tetragonal Ta-W compound Ta8W (No. 139), neutral interstitial O atom (O_i), 27 atoms per supercell / DFT-PBEsol / density of states within about 0.4 eV of the Fermi level: 0.990 states/eV per atom
MAX-phase Ti2AlN / BEEF-vdW / density of states within about 0.4 eV of the Fermi level: 0.458 states/eV per atom
BaCuSi (P213), neutral Si vacancy, 24-atom cell / r2SCAN+SOC / density of states within about 0.4 eV of the Fermi level: 0.488 states/eV per atom
hexagonal Ag-Cu-Al compound Ag5Cu2Al7 (No. 187) / HISS (remark: doubtful: differences from other cells or methods may come from unequal k-meshes, smearings or other settings) / density of states within about 0.4 eV of the Fermi level: 0.222 states/eV per atom
monoclinic Ca3Hf2ZrAs6 (calcium hafnium zirconium arsenide) (No. 12) / MS-PBEl / density of states within about 0.4 eV of the Fermi level: 0.151 states/eV per atom
cubic YB6 (yttrium hexaboride) (No. 221), W incorporated on the Y sublattice (W_Y), on 1 of 4 sublattice sites / r2SCAN+rVV10 / density of states within about 0.4 eV of the Fermi level: 0.173 states/eV per atom
trigonal Hf2TaS4Se2 (No. 164), Bi incorporated on the S sublattice (Bi_S) (site 2 of 2), on 1 of 16 sublattice sites / HSE06+D3(BJ) / density of states within about 0.4 eV of the Fermi level: 0.235 states/eV per atom
orthorhombic RuIr3Si2 (ruthenium iridium silicide) (No. 26), Ni incorporated on the Si sublattice (Ni_Si) (10-fold site), 25% Ni doping / HISS / density of states within about 0.4 eV of the Fermi level: 0.439 states/eV per atom
tetragonal Zr-Ta-Ir compound ZrTa2Ir9 (No. 123), neutral interstitial H atom (H_i), 24 atoms per supercell / DFT-HSE06 / density of states within about 0.4 eV of the Fermi level: 0.248 states/eV per atom
hexagonal Mg-Rh-Ga compound Mg2RhGa (No. 194) / DFT-PBEsol / density of states within about 0.4 eV of the Fermi level: 0.519 states/eV per atom
orthorhombic SrBiAs (strontium bismuth arsenide) (No. 63) / DFT-PBEsol (remark: doubtful) / density of states within about 0.4 eV of the Fermi level: 0.355 states/eV per atom
HfTa3SiGe (C2) / SCAN / density of states within about 0.4 eV of the Fermi level: 0.544 states/eV per atom
orthorhombic ZrMoO4 (zirconium molybdenum oxide) (No. 65) / DFT-HSE06 / density of states within about 0.4 eV of the Fermi level: 0.035 states/eV per atom / spin polarisation near the Fermi level: 99.99 % / largest spin moment on one atom: 1.299 μB
SrAgCu2Sb2 (P-3m1), La substituting for Sr, 1 in 4 / SG4 / density of states within about 0.4 eV of the Fermi level: 0.367 states/eV per atom
orthorhombic Y3Si4 (yttrium silicide) (No. 63), Ge incorporated on the Si sublattice (Ge_Si) (next to 2 Si), on 1 of 16 sublattice sites / OFR2 / density of states within about 0.4 eV of the Fermi level: 0.365 states/eV per atom
ZrInN2 (P4/nmm) / r2SCAN+SOC / density of states within about 0.4 eV of the Fermi level: 0.169 states/eV per atom